ZrC in Fm-3m, In interstitial defect (In_{i}) by DFT-r2SCAN (remark: not checked against measurements; it pushes an atom of C off its site) -> E_sol(In) vs. bulk In 8.50 eV
C in Fd-3m, Mg on C's site next to interstitial C, charge -1, spin 1/2, about Cs symmetry, nucleus: C with 3 C at 1.34 to 1.41 Å, part of the defect and with the most spin by DFT-HSE06 -> principal ¹³C hyperfine coupling constant of smallest magnitude 5.67 MHz, middle principal component of the carbon-13 HFC tensor (ordered by magnitude) 7.69 MHz, principal ¹³C hyperfine coupling constant of largest magnitude 246 MHz, core polarisation term of the ¹³C isotropic HFCC -95.0 MHz
Os in P63/mmc, Se_Os at the (0001) I2 stacking fault by PBEsol on r²SCAN geometries (remark: not checked against measurements; the reference site may not be converged) -> segregation energy at the site closest to the fault plane (negative = bound) -0.741 eV
gas-phase dissociative ionization e⁻ + GeCl2(NMe3) → GeCl(NMe3) + Cl⁺ + 2 e⁻ by CCSD(T)//ωB97X-D3(BJ) (remark: not checked against measurements) -> thermochemical threshold E_th(0 K) 17.05 eV
reaction HfCpCl3(g) + SiH4(g) → HfSi(s) + CpH(g) + 3 HCl(g) by optB88-vdW//rev-vdW-DF2 (remark: this method missed its lab check, putting depositions too far uphill) -> ΔE_rxn (electronic) 4.15 eV, Gibbs free energy of reaction at 200 °C and 1 bar partial pressure of each gas 2.96 eV, Gibbs free energy of reaction at 300 °C and 1 bar partial pressure of each gas 2.71 eV, Gibbs free energy of reaction at 400 °C and 1 bar partial pressure of each gas 2.46 eV
fluorinated (-111) facet of m-HfO2 (θ_F = 18.3 nm⁻²), surface Hf atom (bonded to 3 O and 4 F, and to S of the adsorbate; 2.1 Å below the adsorbate-free surface's top heavy atom) beside intact adsorbed H2S, surface coverage 0.76 nm⁻² by r²SCAN on r²SCAN+rVV10 geometries (remark: the surface is metastable, as it has a lower form; a bond of the surface opens) -> initial-state Bader charge of Hf (no core hole) 2.69 e, Bader charge of Hf with the core hole (hole charge included) 2.82 e
H at an interstitial site in low-density amorphous InGaZnO4, ρ = 4.75 g cm⁻³, E_F at CBM, ½H2 as reference state, 168-atom structure no. 8 by DD-PBE0 (remark: a learned potential made the glass; the activation energy is too high, to judge by measurements) -> sum of the lowest formation energy and the long-range migration barrier, charge +1 1.08 eV
4H-SiC, Ti-on-Si substitution next to a Cl-on-C substitution (TiSi–ClC), 4H polytype, charge +2, spin 1/2, on the quasi-cubic site of C and the quasi-cubic site of Si, about Cs symmetry, nucleus: Si with 4 C at 1.85 to 1.94 Å, 2.67 Å from the atom with the most spin, mean of 2 alike by DD-PBE0 on HSE06 geometries -> site spin magnetisation (Voronoi-cell integration) 0.021 electrons
amorphous gallium zinc oxide with an atomic Ga:Zn ratio of 1:5, O atom (of a hydroxyl; neighbours Zn at 2.02 Å (which has 4 O), Zn at 2.11 Å (5 O), Zn at 2.12 Å (4 O); H at 0.968 Å; 0.97 Å from the defect) at interstitial H (charge +1; as a hydroxyl; nearest metals Zn at 2.3 Å, Zn at 2.4 Å, Zn at 2.5 Å, Zn at 2.7 Å and Zn at 2.7 Å), spectrum broadened by 1 eV, photon energies calibrated using the experimental ZnO peak by r²SCAN with half a core hole (remark: not checked against measurements; a learned potential made the glass; includes a lasting rearrangement of the glass) -> O K-edge XANES peak height (absolute cross section, peak 1 of 2) 1.13 Mb, peak absorption cross section at the oxygen K edge (2nd peak out of 2) 0.89 Mb
Si in Fd-3m, Ge substituting for Si at an undissociated screw dislocation, Burgers vector 1/2⟨110⟩, line along ⟨110⟩, core structure: glide set, reconstructed with a double period, one defect per 15.4 Å of line by DFT-r2SCAN (remark: this method missed its lab check) -> defect–dislocation interaction energy, attraction counted as positive, Fermi energy 0.21 eV above the valence band edge 0.06 eV, defect–dislocation interaction energy, attraction counted as positive, Fermi energy 0.57 eV above the valence band edge 0.06 eV
Si2H6 adsorbed on Nb-precovered (16.9 nm⁻²) Si-terminated NbSi2(10-12), 1.53 nm² surface supercell by optB88-vdW//rev-vdW-DF2 (remark: the same calculation in rev-vdW-DF2 missed its lab check on clean surfaces; the surface itself rearranges; the layer rearranges into a lower form than its reference; an adsorbed state may be short-lived; it may split as it lands; the layer has a lower arrangement that the search missed; the layer is metastable) -> E_ads (negative if bound) -2.68 eV
bare GaAs(110), etch step F2(g) → F (on 1 As) + F (on 1 Ga) (F2 breaking its F-F bond), 1.35 nm² cell by r²SCAN+rVV10 (remark: not checked against measurements) -> energy of the product state with respect to the non-interacting reactants -6.21 eV
AlH(CH3)2* → AlH(CH3)* + CH3* on Al-terminated Al3Ti(110) with 3.6 N(CH3)2 nm⁻² preadsorbed, 1.4 nm² surface supercell by r²SCAN+rVV10//rev-vdW-DF2 (remark: the same calculation in rev-vdW-DF2 missed its lab check on clean surfaces' barriers; the layer rearranges into a higher form than its reference, and a lower one may exist; the saddle has no imaginary mode on a rigid slab; the top lies below the separated reactants or products) -> E_a,rev (from separately adsorbed products) 0.51 eV
Al- and P-codoped o-Hf0.5Zr0.5O2 (Pca2₁), Al at 6.25% and P at 6.25% of the cation sublattice, zero stress, one Hf14Zr14Al2P2O64 special quasirandom structure (SQS) by DFT-PBEsol -> direction-averaged clamped-strain static permittivity 25.1, static dielectric constant for E ∥ a (long axis), clamped cell 20.8, static dielectric tensor component ε_22 at constant strain 25.6, polar-axis (c) static dielectric constant, strain-clamped 28.8
sphalerite-type GaN with Fe occupying 4.17% of the cation sublattice, zero stress, one Ga46Fe2N48 special quasirandom structure (SQS) by r²SCAN+rVV10 (remark: the same calculation in HSE06 missed its lab check) -> calculated band gap (counting any defect levels) 1.87 eV
wurtzite GaN in P63mc, Li on Ga's site, neutral, 2 unpaired electrons, 1e20 defects/cm³, 300 K, relaxation-time approximation by PBEsol (partly with r²SCAN force constants) + T-matrix and Boltzmann transport (remark: the same calculation in r2SCAN missed its lab check; leaves out scattering by the defect's spin or reorientation; the change in the bonds probably reaches beyond the atoms calculated; from a small supercell, whose images affect the defect strongly; sensitive to a small gap between the defect's levels) -> ν at 50% cumulative κ_L 2.0 THz, phonon MFP Λ at κ_cum/κ_L = 50% 680 nm
TiB2 in P6/mmm, AlB2-type structure, in shear on (10-10) along [-12-10], other stresses relaxed by RPBE -> true shear stress at a shear strain of 21% 51.7 GPa, true shear stress at a shear strain of 24.5% 57.0 GPa, true shear stress at a shear strain of 28% 60.3 GPa, true shear stress at a shear strain of 31.5% 58.5 GPa, true shear stress at a shear strain of 32.4% 55.8 GPa, true shear stress at a shear strain of 33.2% 50.7 GPa
a Ge vacancy near the interface of SiO2 on relaxed Si0.25Ge0.75(001), 4.7 Å into the Si0.25Ge0.75 from interface 2, at a site bonded to 3 Ge + 1 Si by DFT-r2SCAN (remark: one site in one model; one charge is only metastable; includes a wider rearrangement of the stack; not converged with the cell's size; a broken-symmetry spin state; the same calculation in HSE06 missed its lab check) -> defect transition level (-2/-3) above E_V of Si0.25Ge0.75 0.65 eV
buckled-dimer Si0.5Ge0.5(100)p(2×2) surface without adsorbates, surface Ge atom (bonded to 3 Si, and to B of the adsorbate; 0.4 Å below the adsorbate-free surface's top heavy atom) beside reacted BF3 (split into BF2 (on Ge) and F (on Si)), surface coverage 0.82 nm⁻² by PBEsol ΔSCF on r²SCAN+rVV10 geometries (remark: its lab check passed, but had no case like this; one random arrangement of the alloy; a 3p hole stands in for the 3d one; other products may be lower) -> Ge 3d5/2 BE (vs. E_vac of the adsorbate-free surface, one-point calibration to experiment) 34.05 eV, germanium 3d5/2 core-electron binding energy shift (ΔCEBE) from the same level in the substrate 0.13 eV
extra oxygen atom in an interstitial position near the Al2O3/SiC(0001) boundary (4H polytype), 4.6 Å into the amorphous Al2O3 from interface 2, the C face, (000-1), of 4H-SiC against Al2O3, bonded to 3 Al at charge -2 by TASK (remark: one site in one model; shallow levels aren't counted) -> energetically favoured defect charge q throughout the energy gap of 4H-SiC -2 e
polar orthorhombic (Pca21) Hf0.5Zr0.5O2 with Mg on 3.12% of the cation sites and Ta on 6.25% of the cation sites, stress-free, one quasi-random Zr15Hf14Ta2MgO64 cell by r²SCAN+rVV10 (remark: not checked against measurements) -> a-axis lattice constant 5.242 Å, lattice constant b 5.024 Å, c lattice parameter 5.053 Å
bare AlN(10-10), adsorbed product of the step SiH3(NiPr2) → SiH3* + NiPr2*, coverage 1.08 per nm² by r²SCAN on r²SCAN+rVV10 geometries (remark: the product may have lower forms) -> change in vacuum level on adsorption (after minus before) -0.81 eV
the gas-phase ligand exchange TaI5 + SiH(CH3)3 → TaHI4 + SiI(CH3)3 by ωB97X-D3(BJ) -> ΔS_r(T = 298 K, P = 1 bar) 13.9 J/(mol K), change in zero-point energy on reaction 0.6 kJ mol⁻¹
α-Al2O3 in R-3c, Mg-on-Al substitution next to a Ga-on-Al substitution (MgAl–GaAl), charge state -1 by DFT-r2SCAN (remark: such values missed their lab check) -> initial-state ΔE_B(O 1s), defective minus perfect crystal, for a single atom 3.0 Å from the defect centre (lower signed value of 2 site types there) -0.92 eV, initial-state O 1s core-level binding energy shift relative to the pristine crystal for an atom 3.0 Å from the defect center (higher value of 2 inequivalent site types at that distance) -0.50 eV, initial-state ΔE_B(O 1s), defective minus perfect crystal, for a single atom 3.2 Å from the defect centre (lower signed value of 2 site types there) -0.97 eV, initial-state O 1s core-level binding energy shift relative to the pristine crystal for an atom 3.2 Å from the defect center (higher value of 2 inequivalent site types at that distance) -0.15 eV